DFT results

PBEsol on r2SCAN geometries gives In migration by the vacancy mechanism in Mo3Si (Pm-3n) (on Mo's site, paired with a vacancy of Mo, rich limits set by the pure elements or spontaneous vacancies, ignoring other compounds) (remark: the same calculation in r2SCAN missed its lab check; an upper bound; diffusion in real samples may be far faster) an activation energy of diffusion with equilibrium vacancies (Mo-rich) of 4.15 eV and an activation energy of diffusion with equilibrium vacancies (Si-rich) of 3.65 eV. PBEsol on r2SCAN geometries predicts that Ir migration by the vacancy mechanism in Zr (P63/mmc) (on Zr's site, paired with a vacancy of Zr) (remark: the same calculation in r2SCAN missed its lab check on differences between solutes) has an activation energy of diffusion with equilibrium vacancies of 2.94 eV and an activation energy of diffusion at a fixed vacancy concentration of 0.77 eV. PBEsol on r2SCAN geometries gives Si diffusion by exchange with a vacancy in TiTaN$_{2}$ (I4$_{1}$/amd, #141) (alloy with ordered site occupancy, diffusing atom at a N lattice site, forming a pair with a missing N atom) (remark: the same calculation in r2SCAN missed its lab check; diffusion in real samples may be far faster) an activation energy of diffusion with equilibrium vacancies (against N2) of 4.58 eV. r2SCAN predicts that Rh diffusion by exchange with a vacancy in zirconium diboride (ZrB$_{2}$) (P6/mmm, #191) (Zr-substitutional, in a pair with V_Zr, rich limits at Δμ$_{i}$ = 0 or zero vacancy formation energy, whichever is reached first, without other compounds) (remark: this method missed its lab check; may not be converged with the cell's size; diffusion in real samples may be far faster) has an activation energy of diffusion with equilibrium vacancies (Zr-rich) of 9.43 eV and an activation energy of diffusion with equilibrium vacancies (B-rich) of 6.23 eV. RPBE on r2SCAN geometries gives Li diffusion by exchange with a vacancy in vanadium aluminum carbide (V$_{2}$AlC) (P6$_{3}$/mmc, #194) (substituting for Al, as a complex with a vacant Al site) (remark: the same calculation in r2SCAN missed its lab check; diffusion in real samples may be far faster) an activation energy of diffusion with equilibrium vacancies (against bulk Al) of 3.56 eV. PBEsol on r2SCAN geometries predicts that Sb diffusion by exchange with a vacancy in gold (Au) (Fm-3m, #225) (substituting for Au, as a complex with a vacant Au site) (remark: the same calculation in r2SCAN missed its lab check on differences between solutes) has an activation energy of diffusion with equilibrium vacancies of 1.19 eV and an activation energy of diffusion at a fixed vacancy concentration of 0.53 eV. RPBE on r2SCAN geometries gives Zn diffusion by exchange with a vacancy in OsAl (Pm-3m, #221) (Os-substitutional, in a pair with V_Os, rich limits at Δμ$_{i}$ = 0 or zero vacancy formation energy, whichever is reached first, without other compounds) (remark: the same calculation in r2SCAN missed its lab check; an upper bound; diffusion in real samples may be far faster) an activation energy of diffusion with equilibrium vacancies (Os-rich) of 3.88 eV and an activation energy of diffusion with equilibrium vacancies (Al-rich) of 3.15 eV. PBEsol on r2SCAN geometries predicts that Ir diffusion by exchange with a vacancy in titanium nitride (TiN) (Fm-3m, #225) (Ti-substitutional, in a pair with V_Ti, rich limits at Δμ$_{i}$ = 0 or zero vacancy formation energy, whichever is reached first, without other compounds) (remark: the same calculation in r2SCAN missed its lab check; diffusion in real samples may be far faster) has an activation energy of diffusion with equilibrium vacancies (Ti-rich) of 6.00 eV and an activation energy of diffusion with equilibrium vacancies (N-rich) of 3.46 eV. RPBE on r2SCAN geometries gives Au diffusion by exchange with a vacancy in tantalum nitride (TaN) (P-62m, #189) (Ta-substitutional, in a pair with V_Ta, rich limits at Δμ$_{i}$ = 0 or zero vacancy formation energy, whichever is reached first, without other compounds) (remark: the same calculation in r2SCAN missed its lab check; may not be converged with the cell's size; diffusion in real samples may be far faster) an activation energy of diffusion with equilibrium vacancies (Ta-rich) of 5.82 eV and an activation energy of diffusion with equilibrium vacancies (N-rich) of 3.85 eV. PBEsol on r2SCAN geometries gives Na migration by the vacancy mechanism in V2N (P-31m) (on V's site, paired with a vacancy of V, rich limits set by the pure elements or spontaneous vacancies, ignoring other compounds) (remark: the same calculation in r2SCAN missed its lab check; diffusion in real samples may be far faster) an activation energy of diffusion with equilibrium vacancies (V-rich) of 5.42 eV and an activation energy of diffusion with equilibrium vacancies (N-rich) of 3.74 eV. optB86b-vdW on r2SCAN geometries predicts that Cr diffusion by exchange with a vacancy in Ru$_{2}$Al$_{3}$ (I4/mmm, #139) (Ru-substitutional, in a pair with V_Ru, rich limits at Δμ$_{i}$ = 0 or zero vacancy formation energy, whichever is reached first, without other compounds) (remark: the same calculation in r2SCAN missed its lab check; an upper bound; diffusion in real samples may be far faster) has an activation energy of diffusion with equilibrium vacancies (Ru-rich) of 5.34 eV and an activation energy of diffusion with equilibrium vacancies (Al-rich) of 3.67 eV. r2SCAN predicts that Rh diffusion by exchange with a vacancy in Ta$_{2}$AlC (P6$_{3}$/mmc, #194) (substituting for Al, as a complex with a vacant Al site) (remark: this method missed its lab check; diffusion in real samples may be far faster) has an activation energy of diffusion with equilibrium vacancies (against bulk Al) of 3.91 eV.